Simulation summary

With RPBE//r²SCAN+rVV10, we obtain for H2O adsorbed on a full inhibitor layer of trimethoxy(propyl)silane (bound by Si(nPr)(OMe)3 → SiC6H15O3* + ½ H2; 1.9 per nm²) on bare Ru(0001) (1.57 nm² cell) (remark: r2SCAN+rVV10 missed its lab check on layers' densities and losses) an energy of molecular adsorption, with negative values meaning bound of 0.53 eV.
With HSE06-D3(BJ)//r²SCAN+rVV10, we obtain for tetrakis(ethylmethylamido)hafnium adsorbed on amorphous SiO2 with 4.1×10¹⁴ OH/cm² (in-plane cell area 1.45 nm²) (remark: not checked against measurements; one patch of a glass that a learned potential made; the slab has a lower form) an energy of molecular adsorption, with negative values meaning bound of -1.48 eV.
Calculations on HfCl4 adsorbed on clean (100)-oriented TiN surface (in-plane cell area 1.16 nm²) with r²SCAN+rVV10 (remark: not checked against measurements) yield an energy of molecular adsorption, with negative values meaning bound of -3.68 eV.
With rev-vdW-DF2//r²SCAN+rVV10, we obtain for HfCl4 adsorbed on a full inhibitor layer of methanesulfonic acid (bound by MeSO3H + OH* → CH3SO3* + H2O; 4.2 per nm²), less one molecule per cell, on amorphous HfO2 with 6.7×10¹⁴ OH/cm² (in-plane cell area 1.19 nm²) (remark: not checked against measurements; includes a rearrangement of the surface; one patch of a glass that a learned potential made; the reference layer relaxed to a lower form) an energy of molecular adsorption, with negative values meaning bound of -0.95 eV.
With rev-vdW-DF2//r²SCAN+rVV10, we obtain for MoCl5 adsorbed on a full inhibitor layer of trimethylamine (bound by NMe3 → C3H8N* + ½ H2; 3.4 per nm²) on bare W(110) (1.48 nm² cell) (remark: not checked against measurements) an energy of molecular adsorption, with negative values meaning bound of -3.42 eV.
Calculations on tetrakis(tert-butoxo)hafnium adsorbed on hydroxylated monoclinic ZrO2 (-111) surface with a bridging OH density of 4.5 nm⁻² (in-plane cell area 1.33 nm²) with rev-vdW-DF2//r²SCAN+rVV10 (remark: not checked against measurements; includes a rearrangement of the surface) yield an energy of molecular adsorption, with negative values meaning bound of -1.98 eV.
Calculations on MoO2Cl2 adsorbed on a full inhibitor layer of acetic acid (bound by AcOH + NH2* → C2H3O2* + NH3; 4.3 per nm²), less one molecule per cell, on a-Si3N4 with an areal density of 4.3 per nm² for NH2 and 4.3 per nm² for NH (in-plane cell area 1.16 nm²) with rev-vdW-DF2//r²SCAN+rVV10 (remark: not checked against measurements; one patch of a glass that a learned potential made; the slab has a lower form) yield an energy of molecular adsorption, with negative values meaning bound of -1.07 eV.
Calculations on dichlorobis(cyclopentadienyl)hafnium adsorbed on amorphous TiO2 with 4.1×10¹⁴ OH/cm² (in-plane cell area 1.46 nm²) with rev-vdW-DF2//r²SCAN+rVV10 (remark: not checked against measurements; one patch of a glass that a learned potential made) yield an energy of molecular adsorption, with negative values meaning bound of -1.18 eV.